DFT (r2SCAN) run on Ti2N in P42/mnm, In migration by the vacancy mechanism, on Ti's site, paired with a vacancy of Ti finished: magnetic moment of In (at the transition state) = 0 μB, relaxation volume (at the transition state) = 4.3 Å³, shortest In-N distance (at the transition state) = 2.54 Å, shortest In-Ti distance (at the transition state) = 2.66 Å